Computed values

| Compound | Symmetry | Case | Functional | Integrated spin magnetization in the atom's Voronoi volume [electrons] | s contribution to the site's PAW-sphere spin magnetisation [electrons] | p-orbital spin population in the atom's PAW sphere [electrons] | d-projected spin magnetization within the atom's PAW sphere [electrons] |
|---|---|---|---|---|---|---|---|
| diamond cubic silicon | No. 227 | V_Si–Li_i, charge +1, spin 1, about Cs symmetry, nucleus: Si with 3 Si at 2.32 to 2.36 Å and 1 Li at 2.54 Å, 4.26 Å from the atom with the most spin | DFT-HSE06 | 0.357 | 0.014 | 0.141 | 0.001 |